Computed values

Experimentally, unstrained Mg (hcp, P63/mmc) has a highest zone-centre phonon of 7.23 THz (290 K, Γ3+ mode, from force-constant fit to measured phonon data). When alpha-Mg (+4.5% biaxial strain in the (10-10) plane) is calculated with r2SCAN (remark: without LO-TO splitting), the highest optical phonon frequency at Γ is 223 cm^-1.

When AlB2-type VB2 is calculated with r2SCAN (remark: without LO-TO splitting), the highest optical phonon frequency at Γ is 937 cm^-1.

We ran PBEsol on cubic perovskite RbMgF3 in Pm-3m (remark: without LO-TO splitting) and found that its highest optical phonon frequency at Γ is 408 cm^-1.

We ran PBEsol on cubic CaAuAs in F-43m (remark: without LO-TO splitting) and found that its highest optical phonon frequency at Γ is 210 cm^-1.